Calculated properties

Calculations on an O atom (in C2H3O2; bonded to C, and to Ti of the surface; one of 2 alike) of reacted acetic acid (split into C2H3O2 (on Ti) and H (on O)) on bare rutile TiO2(110) (coverage 0.87 per nm²) with r2SCAN ΔSCF on r2SCAN+rVV10 geometries (remark: not checked against measurements; other products may be lower) yield a core-level O 1s binding-energy shift (relative to O bonded to C in gaseous AcOH) of -0.30 eV, an initial-state part of the O 1s shift (relative to O bonded to C in gaseous AcOH) of 2.01 eV and a final-state (screening) part of the O 1s shift (relative to O bonded to C in gaseous AcOH) of -2.31 eV. Calculations on an O atom (bonded to 4 Al at 1.83 to 2.09 Å; 4.0 Å from the defect's centre; 3.8 Å into the amorphous Al2O3 from the electrode's outer plane) at an O vacancy (3.8 Å into the amorphous Al2O3 from the electrode's outer plane) in a stack of amorphous Al2O3 between W(110) electrodes with 6.2 more O per nm² with r2SCAN ΔSCF (remark: atoms' shifts narrowly missed their lab check; one small model of the interface; the stack has a lower, rebuilt form; includes a wider rearrangement of the stack; a lower structure may be missing; the shift's zero is unsure by a few tenths of an eV) yield a core-level O 1s binding-energy shift (relative to the mean line 3 to 5.5 Å from the metal in the amorphous Al2O3 without the defect) of 0.54 eV. Calculations on an O atom (bonded to 2 Al at 1.82 to 1.90 Å and 2 Ga at 2.17 to 2.20 Å; 5.0 Å from the defect's centre; 1.2 Å into the amorphous Al2O3 from the interface) at interstitial H (charge +1; 0.5 Å into the amorphous Al2O3 from the interface) in a stack of amorphous Al2O3 on β-Ga2O3(-201) with PBEsol ΔSCF on HSE06 geometries (remark: atoms' shifts narrowly missed their lab check; one small model of the interface; the glass has partly ordered) yield a core-level O 1s binding-energy shift (relative to the same atom without the defect) of 0.22 eV, an initial-state part of the O 1s shift (relative to the same atom without the defect) of 0.23 eV and a final-state (screening) part of the O 1s shift (relative to the same atom without the defect) of -0.01 eV. With HSE06 ΔSCF on r2SCAN geometries, we obtain for an O atom (neighbours Ga at 1.85 Å (which has 4 O), Ga at 1.87 Å (4 O), In at 2.19 Å (6 O)) in amorphous In-Ga-O with In:Ga = 1:5 (defect-free, melt-quenched sample 5) (remark: not checked against measurements; a learned potential made the glass) a core-level O 1s binding-energy shift (relative to its element's mean in the defect-free film) of 0.11 eV.